With DFT (r2SCAN), we obtain for a Zn-on-Ti substitution (ZnTi) in anatase TiO2 (space group I41/amd, No. 141) (charge 0, atom: Ti with 6 O at 1.78 to 2.04 Å, 3.2 Å from the defect) (remark: metastable, as the same atoms form a lower defect) a net Bader charge on Ti in the ground state of 2.29 e and a Δq_Bader(Ti) relative to the pristine bulk of -0.05 e.

With r²SCAN on r²SCAN+rVV10 geometries, we obtain for a surface Ti atom (bonded to H and 8 Si, and to Si of the adsorbate; 0.1 Å above the adsorbate-free surface's top heavy atom) beside intact adsorbed SiH3(NiPr2) on bare, unpassivated (001) surface of the C54 polymorph of TiSi2 (adsorbate coverage of 0.64 per nm²) (remark: the thin slab distorts; the surface is metastable, as it has a lower form; a bond of the surface opens) a net Bader charge of the titanium atom in the ground state of 1.30 e and a q_Bader(Ti) with the core hole (hole charge included) of 0.90 e.